a pair of neutral Ti and Y atoms in vacuum (lowest electronic state found, positive if the Y end is positive) was studied in scalar-relativistic r2SCAN, where its μ at 0.25 Å separation equals 1.14 D, its μ at 0.3 Å separation equals 1.46 D, its μ at 0.35 Å separation equals 1.20 D, its μ at 0.4 Å separation equals 0.26 D, its μ at 0.45 Å separation equals -0.96 D and its μ at 0.5 Å separation equals 1.81 D.

Within PBE0-D3(BJ)/SMD//B3LYP-D4, the cleavage of the Ge–Ge bond in the Ge cluster model Ge(GeH3)(OH)2-GeH3 by aqueous H2F3⁻ (3 further explicit waters, etchant at 1 mol/L, associative path) (remark: this method missed its lab check; ωB97M-V's barriers for Ge and SiGe are far above those from measured etch rates) is found to have an activation free energy at 25 °C (largest rise from the reactants or any earlier minimum) of 118.0 kJ mol⁻¹ and a log10 of the reaction rate per bond in 1/s from the Eyring equation at 25 °C with 1 M etchant of -7.9.

W in place of one Si atom 0.3 Å below the Ni/Si-terminated NiSi(111) surface (axes b < a < c, W relaxes off the site) was studied in rev-vdW-DF2, where its z(W) − z(top atoms of clean surface) equals -0.31 Å, its W displacement from the ideal lattice site equals 0.87 Å, its nearest W–Ni separation equals 2.37 Å, its nearest W–Si separation equals 2.57 Å, its QTAIM charge of W equals 0.54 e and its largest shift in a host atom's position equals 0.40 Å.

Within r2SCAN with HSE06 band edges, substitutional Si on the Y site (SiY) in rhombohedral YOF [R-3m] (with the pure elements as reservoirs) (remark: not checked against measurements) is found to have a formation energy for E_F in the middle of the band gap of 3.71 eV and a favoured charge state with the Fermi energy at the middle of the band gap of 1 e.

Within RPBE on r2SCAN+rVV10 geometries, a shorted capacitor of wurtzite Al0.67Sc0.33N (0001) between Pt(111) electrodes (6 cation planes thick, ordered alloy with zigzag chains of the rarer cation, fcc Pt strained to fit the film, abrupt single-domain model) (remark: the same calculation in HSE06 missed its lab check; the film is so thin that its interfaces distort its middle) is found to have a Schottky barrier for electrons Φ_Bn (P away from the contact) of 1.77 eV, an electron Schottky barrier height with polarization pointing toward the interface of 1.96 eV, a p-type SBH (polarization away from the interface) of 1.24 eV and a depth of the valence-band maximum below the electrode Fermi level (P toward the interface) of 1.05 eV.

An N atom (in C11H24HfN3; bonded to H, 2 C and Hf; donating an H bond to O) of reacted HfCp(NMe2)3 (turned into C11H24HfN3 (with H from the slab, on O)) on amorphous SiO2 with 4.1 OH per nm² (coverage 0.69 per nm²) was studied in HSE06 ΔSCF on r2SCAN+rVV10 geometries (remark: not checked against measurements; one small patch, and a learned potential made the glass; the surface is metastable, as it has a lower form; other products may be lower), where its N 1s core-level shift relative to N bonded to 2 C and one Hf in gas-phase CpHf(NMe2)3 equals 2.41 eV.

Within DFT (r2SCAN), Sn on Al's site at the antiphase boundary on (110) in AlAs [F-43m] (after sliding sideways from the ideal structure, charge +1) is found to have a nearest-neighbour distance of Sn at the site closest to the fault plane of 2.604 Å and a shortest bond length of Sn in the bulk-like region away from the fault of 2.598 Å.

gaseous SiFBr (name: bromofluorosilylene) was studied in PBE0-D3(BJ)//ωB97X-D3(BJ), where its vertical ionization energy equals 10.09 eV and its adiabatic ionization energy equals 9.72 eV.